Computed values

When Mg₂Al₃TiS₈ (R3̄m, #166) is calculated with r²SCAN, the linear pressure coefficient of Eg is -9.7 meV/GPa, the theoretical change in band gap per unit volumetric strain is 0.83 eV, the theoretical aV (lowest direct gap) is 0.61 eV, the fractional change in magnetic moment per fractional change in volume is 0.26 and the bulk modulus is 85.5 GPa.
We ran r²SCAN on Y₃FeAg (P2₁/m, #11) and found that its mean Bader charge on yttrium atoms is 1.25 e, its mean Bader charge on iron atoms is -1.67 e and its mean Bader charge on silver atoms is -2.08 e.
We ran r2SCAN+rVV10 on Y₆Sb₅S (C2/m, #12) and found that its average QTAIM atomic volume of Y is 16.6 Å³, its average QTAIM atomic volume of Sb is 41.2 Å³ and its average QTAIM atomic volume of S is 31.6 Å³.
We ran HSE on Fr₂HfS₃ (Cmcm, #63) and found that its theoretical minimum vertical gap between the valence and conduction bands is 2.99 eV, its theoretical SOC-corrected band gap is 2.98 eV and its theoretical minimum vertical band gap in the presence of SOC is 2.98 eV.
We ran r2SCAN+rVV10 on Y₃CTe₂ (C2/c, #15) and found that its real permittivity ε′ at 633 nm is 11 and its imaginary part of the dielectric function at 633 nm is 3.4.
When KDySiS₄ (P2₁, #4) is calculated with r²SCAN, the volume per atom is 24.8 Å³/atom.
We ran r²SCAN on Sc3PdO (I4/mcm) and found that its formation enthalpy is -1.71 eV atom⁻¹.
When La₆SnTe₅ (C2/m, #12) is calculated with r2SCAN+rVV10, the N_5d(EF) of La in states/(eV·La atom) is 0.76, the N_4f(EF) of La in states/(eV·La atom) is 0.16, the N_5s(EF) of Sn in states/(eV·Sn atom) is 0.003, the N_5p(EF) of Sn in states/(eV·Sn atom) is 0.15, the N_5s(EF) of Te in states/(eV·Te atom) is 0.003 and the N_5p(EF) of Te in states/(eV·Te atom) is 0.064.
When AgCu2SiS4 (I-42m) is calculated with r²SCAN, the site-projected magnetic moment of Ag is 0.06 μ_B, the site-projected magnetic moment of Cu is 0.15 μ_B and the site-projected magnetic moment of S is 0.06 μ_B.
We ran r²SCAN on Ca₂Pt₄Ga₃Bi (P4̄m2, #115) and found that its unsigned quadrupole coupling constant (QCC) of Bi is 281 MHz and its highest Bi NQR frequency is 46.9 MHz.
We ran r2SCAN+rVV10 shifted to the HSE06 gap on Mg2HgZn2Se5 (I-4m2) and found that its refractive index in the long-wavelength limit is 2.43, its high-frequency dielectric constant ε∞ is 5.91, its refractive index at 589 nm is 2.74, its static electronic birefringence is 0.002, its Δn at 589 nm is 0.071 and its optical absorption edge at 1 μm⁻¹ (direct transitions only) is 1.96 eV.
We ran r2SCAN+U on BiCo₃O₈ (C2/m, #12) and found that its hole effective mass along a* is 2.1 m₀, its hole effective mass along the c axis is 2.7 m₀ and its mh* (∥ b) is 4.0 m₀.